[HSE06] Be2SSe (I-42d), Br incorporated on the S sublattice (Br_S), substitution level 1/8 (remark: doubtful: it includes the strain energy of another functional's geometry): energy of substitution = 3.14 eV
[PET-OMat-S (machine-learned potential)] Hf3Ge2 (P4/mbm), W substituting for Hf (6-fold site), 1 in 18: energy of substitution = 1.55 eV
[r2SCAN] SrCaGaSi (Amm2), Sc incorporated on the Ca sublattice (Sc_Ca), substitution level 1/7: unit-cell parameter a = 4.134 Å, cell parameter along the b axis = 4.534 Å, lattice parameter c = 11.47 Å, ⟨dNN⟩ (dopant site, 7-fold coordination) = 3.075 Å, relative change in volume per atom = -1.536 %
[r2SCAN] InGa2AlP4 (P3m1), neutral Al vacancy, 32-atom cell (remark: doubtful: the moment doesn't fit the electron count, so bands are partly filled on this k-mesh): net spin magnetic moment per cell = 1.449 μB, highest spin moment of any atom = 0.289 μB
[r2SCAN] TiVWMn (F-43m), Cr substituting for Mn, 1 in 8: unit-cell parameter a = 6.042 Å, ⟨dNN⟩ (dopant site, 8-fold coordination) = 2.633 Å, relative change in volume per atom = 0.335 %
[r2SCAN+SOC] cubic perovskite BZO, Cs incorporated on the Ba sublattice (Cs_Ba), substitution level 1/8: energy of substitution = 5.22 eV
[r2SCAN] ScZr2Zn6 (P6/mmm): atomic volume = 17.1 Å^3/atom
[vdW-DF] CoCrS2Br2 (P2_1/m), two-dimensional structure, thickness of 2 layers: electron affinity = 5.60 eV
[HISS] Zr4NbC2N3 (R3m), Sn incorporated on the Zr sublattice (Sn_Zr) (site 2 of 4), 6.25% Sn-doped (remark: doubtful: the cells may differ in a second way, such as a distortion that only some of them made, so their differences needn't come from the stated change): mean density of states in a window of roughly ±0.4 eV centred on EF = 0.159 states/eV per atom
[r2SCAN+rVV10+SOC] V2Mo5 (C2/m), (001) surface, 6.8 Å film: E_vac − EF = 3.82 eV
[HSE06] Heusler ScPd2Sn, W incorporated on the Sc sublattice (W_Sc), substitution level 1/8: mean density of states in a window of roughly ±0.4 eV centred on EF = 0.308 states/eV per atom
[PBEsol] ZrV6Fe2 (C2/m): vt (polycrystal) = 2.869 km/s, Debye characteristic temperature from elastic data = 409.0 K